First-principles data

Formula	Symmetry	Theory	Density of states N(E) averaged over approximately EF ± 0.4 eV [states/eV per atom]
Mg2HfZr3N6	C2/m	vdW-DF3-opt2	0.221